Computed values

PBEsol predicts that 6H-SiC has a hole mass (harmonic mean over directions) of 0.624 m_e. In experiments on it, the hole mass is 1 m_e (6H, p-type, Hall measurements). HSEsol gives zinc blende GaP (space group F-43m, #216) a calculated band gap of 2.2 eV. Experiment gives GaP (F-43m) a band gap of 2.35 eV.